Formula  Case  Method  Computed widest gap near the Fermi level [eV]  Computed gap between filled and empty levels [eV]  lab value
wurtzite BN  arsenic dopant on a nitrogen site (AsN), 1 in 36  PBE0-1/3  6.726  6.726  undoped BN (hexagonal (h-BN), P63/mmc): band gap = 5.8 eV (reflection)